DFT results

| crystal | case | method | remark | result |
|---|---|---|---|---|
| initially bare Rh(111), after adsorbing 5.4 Cl per nm² | 0.75 nm² cell | rev-vdW-DF2//r2SCAN+rVV10 | r2SCAN+rVV10 missed its lab check on level shifts; r2SCAN+rVV10's magnetism here may be an artefact | vacuum level relative to the Fermi level 5.23 eV; work function shift with respect to the unmodified surface -0.22 eV |
| θ-CuAl₂(101) (Al/Cu termination) with a CH₃C adlayer | 1.41 nm² surface supercell | rev-vdW-DF2 | the surface itself rearranges | work function at a coverage of 2.8 per nm² 4.30 eV; mean Bader charge per adsorbate at 2.8 per nm² -1.69 e; work function at a coverage of 4.3 per nm² 4.23 eV; mean Bader charge per adsorbate at 4.3 per nm² -1.73 e; work function at a coverage of 5.7 per nm² 4.23 eV; mean Bader charge per adsorbate at 5.7 per nm² -1.68 e |